Simulation summary

Within r²SCAN with HSE06 band edges, hydrogen in an interstitial position in orthorhombic LaLuO3 (remark: further charges may be stable) is found to have an ε(+/-) − Ev of 3.58 eV and an Ec − ε(+/-) of 2.78 eV.

An aluminum atom occupying a silicon lattice site in olivine Mg2SiO4 was studied in HSE06 (remark: further charges may be stable), where its acceptor ionization energy (0/-) equals 1.17 eV and its Ec − ε(0/-) equals 5.53 eV.

A vacant fluorine site in BaAgSeF [P4/nmm, no. 129] was studied in HSE06, where its ε(+/0) − Ev equals 2.13 eV and its donor ionization energy (+/0) equals 0.13 eV.

A complex of a vacant titanium site and a niobium atom occupying a titanium lattice site in rutile TiO2 was studied in r2SCAN (remark: sensitive to the host's soft mode; the host may rearrange around Nb_Ti–v_Ti(+1)), where its ε(+/3-) − Ev equals 0.28 eV.

Within HSE06, W on Nb's site in Ba6SnNb4O18 [R-3m] (site 6c at 0 0 0.45) (remark: further charges may be stable) is found to have an ε(+/0) − Ev of 3.98 eV and a donor ionization energy (+/0) of 0.79 eV.

A vacant zinc site in ZnAl2Te4 [I-4, no. 82] was studied in r²SCAN+rVV10 with HSE06 band edges (remark: further charges may be stable), where its ε(-/2-) − Ev equals 0.98 eV and its Ec − ε(-/2-) equals 1.47 eV.

Within HSE06, Zr on Ta's site in B-Ta2O5 [C2/c] is found to have an ε(+/-) − Ev of 0.92 eV and an Ec − ε(+/-) of 3.78 eV.

A lithium atom occupying a zinc lattice site in ZnAl10O16 [R3m, no. 160] was studied in HSE06 (remark: further charges may be stable), where its ε(+/0) − Ev equals 0.34 eV, its donor ionization energy (+/0) equals 6.06 eV, its acceptor ionization energy (0/-) equals 0.70 eV and its Ec − ε(0/-) equals 5.71 eV.